Ti2Cu3Ga in P4/mmm | DFT (LDA) | net magnetic moment μ: 0.00 μB/atom